- In₃Ga₅Al₂P₆As₄ (space group C2): PET-OMAD-S (machine-learned potential) volume 22.7 Å³ per atom
- ScIn₂CrO₆ (space group R3): HSE06 c44 91.25 GPa, largest local spin magnetic moment μ_spin 2.630 Bohr magnetons, isotropic Poisson ratio (VRH) 0.302, longitudinal acoustic velocity (polycrystalline average) 7.133 km s⁻¹, polycrystalline transverse sound velocity 3.799 km s⁻¹, Debye temperature Θ_D from the average sound velocity 558.9 K
- ordered Ta₂W₀.₅Mo₀.₅ (space group P4/mmm), (110) surface plane, t_film = 9.1 Å: N12 work function φ 4.41 eV
- CoPt₂ (space group Cmcm), (001) surface plane, t_film = 7.6 Å: SevenNet-l3i5 (machine-learned potential) γ_surf 2.01 J/m2
- Sc4RuZnGa2 (space group R-3m), Au substituting for Ru, 1 in 4: HSE12s density of electronic states g(E) within roughly 0.4 eV on either side of the Fermi level 0.361 states/eV per atom
- NaSr2LaS4 (space group P2/m): PBEsol calculated largest energy gap near the Fermi level 1.643 eV, calculated energy of the lowest unoccupied state relative to the highest occupied state 1.643 eV
- AlB2-type TiB₂, Sn substitutional on Ti (Sn_{Ti}), site fraction 1/8: r2SCAN+SOC density of electronic states g(E) within roughly 0.4 eV on either side of the Fermi level 0.172 states/eV per atom
- BaGeP₂ (space group I4̄2d): r²SCAN calculated VBM–CBM gap 0.82 eV
- L12 Fe₃Ge: LAK total magnetic moment per atom 2.01 μ_B/atom; vs measured: saturation moment per atom = 1.65 μB (cubic)
- KCd₂F₅ (space group Immm), (100) surface plane, t_film = 7.0 Å: r²SCAN IP 7.38 eV
- K₂CuPbN₆O₁₂ (space group Fmmm), neutral vacant K site (Va_{K}), 44 atoms per supercell: PBEsol+DMFT largest lasting magnetic moment of any d shell in the paramagnetic regime 0.062 Bohr magnetons, largest unscreened (instantaneous) d-shell local moment 0.415 Bohr magnetons
- PdGaF₆ (space group P1̄), neutral vacant F site (Va_{F}) (site 2 of 3), pure-element reservoirs, 32-atom supercell: r2SCAN+D3(BJ) formation energy 2.59 eV